First-principles data

| formula | space group | system | method | remark | WF [eV] |
|---|---|---|---|---|---|
| (10-11) Pt3Ru2 surface | R-3m | 9.4 Å film | optB88-vdW | - | 5.3 |
| (0001) Fe4Mn surface | R-3m | 8.0 Å film | WC | - | 3.7 |
| (1 0 0) K2PdS2 surface | Immm | 5.4 Å film | GGA-PBEsol | doubtful | 2.8 |
| (10-11) GaMg3 surface | R-3m | 10.4 Å film | GGA-PBEsol | doubtful: the cells may differ in a second way, such as a distortion that only some of them made, so their differences needn't come from the stated change | 3.7 |
| (11-20) AlAuSr2 surface | R3m | 4.5 Å film | r2SCAN+SOC | - | 2.9 |
| (0001) Al4CoPt2 surface | R-3m | 20.3 Å film | HSEsol+SOC | doubtful | 4.4 |
| (0 0 1) CaNi4Sn6 surface | I-42m | 9.4 Å film | GGA-PBEsol | - | 4.5 |
| AgBr | - | (110) film, about 14 Å thick, with Cs for the outermost Ag | revTPSS | - | 6.7 |